Simulation summary

We ran anisotropic Eliashberg theory in r²SCAN on Os$_{3}$WSc$_{2}$ [P6$_{3}$/mmc] and found that its superconducting temperature by anisotropic Eliashberg theory in r2SCAN is 7.3 K.